Simulation summary

CuAu-ordered AlAs2Ga (No. 115), Re substituting for Al (Re_Al), alloy with an ordered atomic arrangement
functional: HSE06
nearest-neighbour Re–As distance, charge state -1: 2.39 Å
Re dopant offset from the lattice site at q = -1: 0.10 Å

Al3As4In (No. 215), Re substituting for Al (Re_Al), alloy with an ordered atomic arrangement
functional: HSE06
nearest-neighbour Re–As distance, charge state -1: 2.42 Å
Re dopant offset from the lattice site at q = -1: 0.06 Å